compound; symmetry; method; atomic volume [Å³/atom]
Ba2CeMoS6; P4/mmm; DFT-PBEsol; 25.1